Computed values

| crystal | symmetry | system | functional | density of states within about 0.4 eV of the Fermi level [states/eV per atom] |
|---|---|---|---|---|
| Ti5NbCo6 | C2/m, monoclinic | iron atom occupying a cobalt lattice site (next to 5 Co, 2 Nb and 6 Ti), 1/12 substitution | r2SCAN | 0.839 |
| Sc4IrCo2 | R-3m, rhombohedral | neutral cobalt antisite on the iridium site, 28 atoms/cell | TM | 0.677 |